| Formula | Theory | Remark | Result |
|---|---|---|---|
| a-Y₀.₆Si₀.₄O₁.₇ | r2SCAN with HSE06's shift | a learned potential made the glass | computed Tauc band gap 6.02 eV; refractive index at 633 nm 1.812 |
| amorphous Si91Zr9 oxynitride with 50% N | r2SCAN | a learned potential made the glass | static k value 7.06 |
| a-Ge₅S₇Se₄₅Si₄₃ | r2SCAN+rVV10 | a learned potential made the glass | volumetric mass density 3.247 g/cm³; Young's modulus 27.7 GPa; ⟨CN⟩ 2.96; bond length (mean) 2.318 Å; ΔEf -0.264 eV per atom |
| a-Zr₀.₈₄Si₀.₁₁Sr₀.₀₅O₁.₉₅ | r2SCAN | a learned potential made the glass | static k value 19.8 |
| a-Hf₀.₁₅Ti₀.₀₉Te₀.₇₆O₂ | r2SCAN | a learned potential made the glass | static k value 25.1 |
| amorphous Si68B20P12 oxide | r2SCAN | a learned potential made the glass | static k value 3.85 |
| amorphous Co₆₈Nb₁₆Si₁₆ alloy | r2SCAN | a learned potential made the glass | volumetric mass density 8.209 g/cm³; ⟨CN⟩ 12.4; bond length (mean) 2.580 Å; ΔEf -0.0984 eV per atom |
| a-As₄₂Ge₁₃Se₄₅ | r2SCAN+rVV10 | a learned potential made the glass | volumetric mass density 4.455 g/cm³; Young's modulus 17.5 GPa; ⟨CN⟩ 2.68; bond length (mean) 2.435 Å; ΔEf -0.0491 eV per atom |
| a-Bi₀.₂₆Ge₀.₀₉Te₀.₆₅O₁.₈₇ | r2SCAN with HSE06's shift | a learned potential made the glass | computed Tauc band gap 3.71 eV; refractive index at 633 nm 2.217 |
| a-Ge₃₀S₂₇Se₂₇Si₁₆ | r2SCAN with HSE06's shift | a learned potential made the glass; this method failed a lab check: Tauc gap, between like materials | computed Tauc band gap 1.32 eV |
| amorphous In66Ga34 oxide | r2SCAN | a learned potential made the glass | static k value 14.8 |
| amorphous Sn67Zn23W10 oxide | r2SCAN+rVV10 | a learned potential made the glass | volumetric mass density 6.534 g/cm³; Young's modulus 117 GPa; mean cationic coordination number ⟨CN⟩ 5.60; bond length (mean) 2.039 Å; ΔEf -1.78 eV per atom |